Calculated properties

MACE-MPA-0 (machine-learned potential) predicts that Cu6Ca3As3SbP2 in P31m has a shear sound speed (polycrystalline) of 1.991 km s⁻¹ and a Debye temperature from elastic constants of 246.6 K.
HSE06 predicts that the (010) surface of CsK2Br3 in Immm (13.7 Å film) has a CBM depth below vacuum of 1.21 eV.
PET-OMat-S (machine-learned potential) predicts that Sb(V) in body-centered cubic V (1 in 32) has a ΔE_sub of -0.46 eV.
HISS gives a neutral Si vacancy in Zr3Co4Ge2Si2 in Immm (33-atom cell) a density of states N(E) averaged over approximately E_F ± 0.4 eV of 0.372 states/eV per atom.